Simulation summary

- SnSi5C6 (space group P3m1), neutral C vacancy (site 1 of 6), 48-atom cell: GGA-PBEsol calculated widest gap near the Fermi level 0.386 eV, calculated gap between filled and empty levels 0.386 eV
- ordered Mg0.5Cd0.5Te (space group R3m), neutral tellurium vacancy (next to 1 Cd and 3 Mg), 28 atoms/cell: PW91 calculated widest gap near the Fermi level 1.743 eV, calculated gap between filled and empty levels 1.743 eV
- ordered Mg0.875Zn0.125O (space group P2/m): GGA-PBE calculated widest gap near the Fermi level 3.614 eV, calculated gap between filled and empty levels 3.614 eV
- Li2TaNbO6 (space group R3), W substituting for Nb, 1 in 4: GGA-PBEsol calculated widest gap near the Fermi level 2.913 eV, calculated gap between filled and empty levels 0.000 eV